According to BLYP, the (101) surface of CsCo2S2 (space group I4/mmm) (7.1 Å film) (remark: doubtful) has a work function of 3.43 eV.
At the r2SCAN level, the (110) surface plane of MgSc2In (space group Pmmm, No. 47) (10.3 Å thick) shows a work function of 3.89 eV.
At the HSE06 level, the (110) surface of Ti4WRu3 (space group P4/mmm) (4.3 Å film) shows a work function of 4.10 eV.
At the PBEsol level, the (100) surface plane of MgZn2Al2 (space group I4/mmm, No. 139) (5.8 Å thick) shows a work function of 4.17 eV.
According to HSE06, the (100) surface plane of BaInGa2Ge (space group C2, No. 5) (9.7 Å thick) has a work function of 3.58 eV.
At the SCAN+rVV10 level, the (10-10) surface plane of MgCuP (space group P63mc, No. 186) (10.2 Å thick) shows a work function of 4.33 eV.
According to LDA, a Se_Cu (q = 0) center in a sheet of CuBiSeTe (simulation box of 32 atoms) (remark: doubtful) has a work function of 5.00 eV.
According to optB88-vdW, the (0001) surface plane of PtPd3Bi8 (space group R-3, No. 148) (11.7 Å thick) has a work function of 4.00 eV.
At the r2SCAN level, the (100) surface plane of Y3Cu2 (space group Cmmm, No. 65) (6.6 Å thick) shows a work function of 3.10 eV.
At the HSE06 level, a (100) film of YIr2P2 (about 8 Å thick (on the ordered crystal's own axes), with Pt for the outermost Ir) shows a work function of 4.42 eV.
At the HSE06+D3(BJ) level, an ultrathin sheet of TaBSe (space group R-3m, No. 166) (layer count 2) shows a work function of 4.79 eV.
At the HISS level, the (110) surface plane of Rh4PtAl5 (space group P4/mmm, No. 123) (4.2 Å thick) shows a work function of 4.88 eV.
According to HSE06, the (10-10) surface plane of BaMgAu2Zn2 (space group P-3m1, No. 164) (15.6 Å thick) has a work function of 3.68 eV.
According to HISS, the (110) surface plane of SrLa4Ag5 (space group P4/mmm, No. 123) (5.3 Å thick) (remark: doubtful: the cells may differ in a second way, such as a distortion that only some of them made, so their differences needn't come from the stated change) has a work function of 2.75 eV.
According to PBEsol, the (010) surface plane of MgHf3Pt2 (space group Pmc21, No. 26) (8.0 Å thick) has a work function of 3.73 eV.
According to r2SCAN, the (110) surface plane of PuRu (space group Pm-3m, No. 221) (14.1 Å thick) (remark: doubtful) has a work function of 3.13 eV.